Simulation summary

With HSE06, we obtain for La2Pd3Ge [R-3m, rhombohedral] an energy of formation of -0.91 eV per atom.